DFT results

We ran DFT-r2SCAN on a Ga atom (bonded to 5 O at 1.90 to 1.96 Å) in Ga-Zn-O in the amorphous phase (Ga:Zn at. ratio 5:1) (quenched, defect-free, sample ID 8) (remark: such values missed their lab check; a learned potential made the glass) and found that its ⁷¹Ga QCC (C_Q) is 20.5 MHz and its ηQ is 0.43.
When a Ga atom (bonded to 4 O; 3.17 Å from the defect) at an O vacancy (charge 0; the missing O was bonded to 3 Ga; nearest metals Ga at 1.4 Å, Ga at 1.6 Å, Ga at 2.8 Å, Ga at 3.2 Å and Ga at 3.4 Å) in In-Ga-O in the amorphous phase (In:Ga at. ratio 1:5) is calculated with DFT-r2SCAN (remark: such values missed their lab check; a learned potential made the glass), the ⁷¹Ga QCC (C_Q) is -16.7 MHz and the ηQ is 0.60.